Calculated properties

[RPBE] isolated Cu adatom at the B-type step (triangular microfacet) on Ti(0001): ΔE(terrace → step foot) = -0.322 eV
[PBEsol] isolated Ti adatom at the B-type step (triangular microfacet) on Au(111) (remark: the adatom is metastable, as it's lower once it enters or rearranges the surface): ΔE(terrace → step foot) = -1.054 eV
[r²SCAN+rVV10] single Bi adatom at a type-A step edge (square microfacet) of Ir(111): ΔE(terrace → step foot) = -1.041 eV
[RPBE] isolated Zr adatom at the B-type step (triangular microfacet) on Hf(0001): ΔE(terrace → step foot) = -0.969 eV